DFT results

## orthorhombic ScCuIn2 [Cmcm]
r²SCAN results
E_form: -0.33 eV atom⁻¹

## double perovskite Cs2NaYBr6
r2SCAN+rVV10 results
E_form: -2.11 eV atom⁻¹

## trigonal Zr3C2 [P-3m1]
r²SCAN results
E_form: -0.85 eV atom⁻¹

## tetragonal MgGaAlO4 [P4122]
r²SCAN results
E_form: -2.84 eV atom⁻¹

## rhombohedral Gd7Sc8OsO16 [R3m]
r²SCAN results
E_form: -2.81 eV atom⁻¹

## monoclinic Ti4N [P2/m]
r²SCAN results
E_form: -0.85 eV atom⁻¹

## cubic Mg32C15Sb [Im-3m]
HSE06 results
E_form: 0.26 eV atom⁻¹

## monoclinic Sc2Hf3N5 [C2/m]
r²SCAN results
E_form: -2.07 eV atom⁻¹

## triclinic Bi8Ir7SbO32 [P1]
r2SCANh results
E_form: -1.00 eV atom⁻¹

## orthorhombic Cr5O12 [Pbcn]
r2SCAN+U results
E_form: -1.82 eV atom⁻¹
observed: formation enthalpy = -2935.1 kJ/mol, or -1.7894 eV/atom (298 K)

## rhombohedral Y2AsTe [R-3m]
r2SCAN+rVV10 results
E_form: -1.77 eV atom⁻¹

## cubic Ba3InO [Pm-3m]
r²SCAN results
E_form: -1.40 eV atom⁻¹